Simulation summary

crystal & symmetry & case & functional & remark & result \\
\hline
pristine Re(0001) & - & ordered monolayer of the amine C6H7N (R-NH2 → RNH2*, R = phenyl) & optB88-vdW on rev-vdW-DF2 geometries & not checked against measurements; a small difference, which magnifies errors; at one density or more, not every molecule is bonded to the surface & differential reaction energy per molecule from 4.36 to 5.08 molecules/nm² (negative = favorable) -0.1 eV \\
beta-carborundum & - & vanadium-on-silicon substitution, 3C polytype, charge 0, spin 1/2, about D2d symmetry, nucleus: C with 3 Si at 1.87 to 1.88 Å and 1 V at 1.96 Å, 1.96 Å from the atom with the most spin, mean of 4 alike & DD-PBE0 on HSE06 geometries & - & isotropic HFCC for ¹³C -17.1 MHz; dipolar ¹³C hyperfine coupling constant T (A∥ = a$_{iso}$ + 2T) 0.72 MHz; atomic spin population (Voronoi partitioning) -0.011 electrons \\
HfSiO4 & I41/amd & F on O's site next to Y on Hf's site, charge -1, spin 1/2, about Cs symmetry, nucleus: O with 1 Si at 1.63 Å and 2 Hf at 2.10 to 2.16 Å, 1.63 Å from the atom with the most spin & hybrid DFT (HSE06) & this charge is never the stable one & ¹⁷O isotropic hyperfine coupling constant -96.5 MHz; ¹⁷O dipolar hyperfine coupling T (A∥ = a$_{iso}$ + 2T) -10.1 MHz; C$_{Q}$(¹⁷O) -2.53 MHz; electric field gradient asymmetry parameter 0.62; atomic spin population (Voronoi partitioning) 0.073 electrons; local s-channel spin population (PAW-sphere projection) 0.010 electrons \\
monoclinic HfO2 & P21/c & Sr on Hf's site next to a vacancy of O, charge -1, spin 1/2, on the O site with 3 Hf at a mean 2.08 Å, about C1 symmetry, nucleus: Sr with 6 O at 2.27 to 2.54 Å, part of the defect, 3.74 Å from the atom with the most spin & PBEsol on HSE06 geometries & the isotropic part lacks core polarization & strontium-87 Fermi-contact hyperfine coupling -62.8 MHz; dipolar hyperfine coupling constant T of ⁸⁷Sr (A∥ = a$_{iso}$ + 2T) -6.46 MHz \\
Al$_{2}$O$_{3}$ on In$_{0.5}$Ga$_{0.5}$As(001) (As-term.) & - & Al atom (bonded to 1 F at 1.74 Å, 4 O at 1.91 to 2.19 Å and 1 As at 2.66 Å; bonded to the added F; 1.2 Å into the amorphous Al2O3 from the interface) at an As dangling bond (backed by one Al, one Ga and one In) with added F (charge -1; spin moment 1 μB; 0.3 Å into the In0.5Ga0.5As from the interface) in a stack & PBEsol ΔSCF on HSE06 geometries & atoms' shifts narrowly missed their lab check; one small model of the interface; the alloy is an ordered stand-in; the passivant doesn't stay bonded at the defect; the defect has rebonded away from its first site; the frozen core made Al's shifts 12% off in test molecules & Al 2p ΔBE, initial-state part (with defect minus without, same atom) -0.76 eV; final-state (screening) contribution to the Al 2p binding energy shift relative to the same atom in the defect-free structure 0.11 eV \\
Pt(PF$_{3}$)$_{4}$/SiH$_{3}$N(CH$_{3}$)$_{2}$ thermal ALD process for PtSi on Si-terminated PtSi(011) (b < a < c) & - & doses: 10 Pa for 2 s then 100 Pa for 10 s, with 5 s purges & a mean-field microkinetic model on optB88-vdW//rev-vdW-DF2 (worse than guessing on published processes) & this model missed its lab check; growth from the precursor alone may be false; saturation is unsure, as dense layers rebuild the surface; no growth of PtSi, with solid C favoured; that may be false, as this functional puts deposition too far uphill & net per-cycle Pt growth at 400 °C 0.048 atoms/nm²; net per-cycle Si growth at 400 °C 0.048 atoms/nm² \\
aqueous Si-N bond scission in Si(NH$_{2}$)F$_{2}$-NHSiH$_{3}$ (a cluster representing silicon nitride) by H$_{3}$PO$_{4}$ in the presence of H$_{3}$O⁺ & - & associative reaction path, 1 M etchant as a preformed complex, 3 added explicit waters & PBE0-D3(BJ)/SMD//B3LYP-D4 & this method missed its lab check; in ωB97M-V/SMD it lies below a neighboring minimum, so is no barrier from that side & ΔG(TS4) vs. separated reactants (H transfer, 25 °C) -73.4 kJ/mol \\
zinc-blende ZnS & F-43m & S on Zn's site, in its lowest form at each charge & DFT (r2SCAN) & not checked against measurements & relaxation volume of the defect with charge +1, electron chemical potential at the VBM 15.1 Å3; ΔV$_{rel}$ (q = +1, E$_{F}$ = E$_{C}$) 24.5 Å3; lowest (most negative or least positive) strain derivative of the formation energy among defect orientations, (001) biaxial tension, charge state +1, Fermi level at the valence band maximum -86 meV/%; biaxial strain coefficient of the defect formation energy ((001) plane, tensile positive), highest value over all orientations, charge state +1, Fermi energy at the valence-band edge -8 meV/%; lowest slope of formation energy vs. tensile strain among defect orientations, uniaxial stress along [110], charge +1, Fermi level at the valence band maximum -44 meV/%; maximum strain derivative of the defect formation energy over orientations, uniaxial tension along [110], charge state +1, Fermi level at the VBM 34 meV/% \\
the reaction Zr(C2H5)I3* → ZrI3* + C2H5* on Al-terminated D023-ZrAl3(110) & - & - & optB88-vdW//rev-vdW-DF2 & this method puts whole depositions too far uphill & reaction energy for separately adsorbed reactants and products 0.21 eV \\
atomic F overlayer on ZrSi$_{2}$(021) with Si termination & - & axes c < a < b, 9.8 F atoms/nm² & rev-vdW-DF2 & this method missed its lab check on pure metals & mean E$_{ads}$ per F from HF(g) with release of ½ H$_{2}$(g), negative for exothermic adsorption -1.30 eV \\
amorphous indium zinc oxide with an atomic In:Zn ratio of 1:3 & - & O atom (bonded to 4 Zn; 2.99 Å from the defect) at interstitial H (charge -1; as H on metal; nearest metals Zn at 1.6 Å, In at 1.9 Å, Zn at 2.7 Å, Zn at 3.0 Å and Zn at 3.1 Å) & DFT (r2SCAN) & not checked against measurements; a learned potential made the glass; usually not the lowest form at this charge; without the cell's charged background, about 0.2 eV higher per unit of positive charge; with the core hole its sign may differ & initial-state O 1s core-level shift (CLS) from the mean O binding energy in the defect-free film 0.12 eV; initial-state contribution to the O 1s binding energy shift, referenced to the same atom with no defect present 0.11 eV \\
a single Ag adatom on Cu(110) under 1.5% of biaxial compression & - & - & transition-state theory on r2SCAN+rVV10 & not checked against measurements; the prefactor is assumed, and may be tenfold off & site-exchange rate per path with a top-layer atom, 25 °C 580000 s⁻¹; site-exchange rate per path with a top-layer atom, 100 °C 1.2e+07 s⁻¹; site-exchange rate per path with a top-layer atom, 250 °C 3.5e+08 s⁻¹; site-exchange rate per path with a top-layer atom, 400 °C 2.3e+09 s⁻¹ \\
cubic gold dialuminide (AuAl$_{2}$) & Fm$\bar{3}$m, No. 225 & S bound to the Au vacancy, S coordinated by 8 Al, vacancy formation energy included, S from H$_{2}$S releasing H$_{2}$, removed Au referenced to elemental Au & DFT (r2SCAN) & not checked against measurements & heat of solution without zero-point correction 1.57 eV; solution energy E$_{sol}$ including zero-point energy 1.45 eV \\
gas-phase ion-pair formation e⁻ + BMe2Ph → BMe2⁺ + Ph⁻ + e⁻ & - & - & ωB97M-V//ωB97X-D3(BJ) & not checked against measurements & 0 K thermochemical threshold energy 9.78 eV \\
amorphous indium zinc oxide with an atomic In:Zn ratio of 5:1 & - & O atom (bonded to 3 In and 1 Zn; 3.97 Å from the defect) at an O vacancy with one H 3.7 Å away (charge -1; as H on metal; the missing O was bonded to 3 In; the metals nearest to the vacant site are In at 1.9 Å, In at 2.0 Å, In at 2.4 Å, In at 2.7 Å and Zn at 4.0 Å) & HSE06 on r2SCAN geometries & such values missed their lab check; a learned potential made the glass; the structure isn't a minimum in HSE06; it may ionize in a larger cell; metals trap two of the electrons, and in HSE06 such forms are almost never as stable as charge +1; the sign means little, as η is near 1 & ¹⁷O NMR quadrupolar coupling parameter C_Q -1.88 MHz \\
polar orthorhombic Hf$_{0.5}$Zr$_{0.5}$O$_{2}$ (space group 29) with cation-site Gd at 12.5% and compensating O vacancies on 3.12% of the O sublattice & - & (111) film, -2% biaxial strain, Hf$_{14}$Zr$_{14}$Gd$_{4}$O$_{62}$ SQS cell, homogeneous polarization switching via the tetragonal phase & r2SCAN+rVV10 & not checked against measurements; the tetragonal structure is distorted; the reversed state isn't stable & E$_{b}$ to reach the tetragonal phase 33.6 meV per formula unit \\